1. tetragonal AuLi2AsTe4 in No. 111, -1.6% biaxial strain in the (110) plane: PBEsol a-axis lattice constant 6.185 angstrom, lattice parameter c 6.128 angstrom, density 5.643 g cm⁻³, mean NN distance 2.655 angstrom, shortest Au nearest-neighbour distance 2.673 angstrom, maximum distance from Au to its first-shell neighbors 2.688 angstrom
2. trigonal ordered AlP0.5As0.5 in No. 156: GFN1-xTB (tight binding) (remark: without LO-TO splitting) ω_max(Γ) 418 cm-1
3. rock-salt EuTe in Fm-3m: PBEsol (remark: doubtful) electronic DOS in a window of about ±0.2 eV centered on the Fermi energy 0.036 states/eV per atom, spin polarization near the Fermi level 98.87 %
4. LaCuOS in P4/nmm, -1.5% uniaxial strain along [110]: PBEsol frequency of the lowest Γ-point optical mode (negative values denote imaginary frequencies) 67.86 cm-1, mean electronic dielectric constant ε∞ 7.609, mean long-wavelength refractive index 2.759
5. RhPt in R-3m, +2.25% shear strain between [0001] and [11-20]: PBEsol mean NN distance 2.695 angstrom, shortest Rh nearest-neighbour distance 2.695 angstrom, maximum distance from Rh to its first-shell neighbors 2.745 angstrom
6. rhombohedral Ag5As in No. 155, -0.8% biaxial strain in the (0001) plane: PET-OMAD-S (machine-learned potential) energy relative to the unstrained structure 1.068 meV/atom, half-trace of the in-plane stress tensor (compression negative) -1.480 GPa
7. orthorhombic ordered Mg0.25Cd0.75S in No. 38: PBEsol average electron effective mass 0.15 mₑ
8. Ga3AlAs4 in Pmm2, +1% uniaxial strain along [100]: HSE06@PBE calculated E_gap 1.48 eV; vs measured: Ga0.75Al0.25As (alloy, F-43m): band gap 1.81 eV (film, 300 K, direct, reflectivity)
9. orthorhombic In2Ga2AlN5 in No. 20, +0.5% uniaxial strain along [010]: TASK calculated lowest direct bandgap 1.492 eV
10. VSiC2 in P63mc, -2.25% uniaxial strain along [1-100]: r2SCAN average strain perpendicular to the loading direction 0.526 %
11. HSe in P41212: rSCAN direction-averaged hole mass mh (harmonic mean) 1.666 mₑ
12. orthorhombic LaMnSi2 in No. 63, +3.6% biaxial strain in the (100) plane, other dimensions held: RPBE electronic DOS in a window of about ±0.2 eV centered on the Fermi energy 0.430 states/eV per atom, spin polarization near the Fermi level -10.67 %, largest on-site spin moment 2.040 μ_B; vs measured: unstrained LaMnSi2 (TbFeSi2 type, Cmcm): ordered moment 2.07 μB (for Mn, neutron diffraction)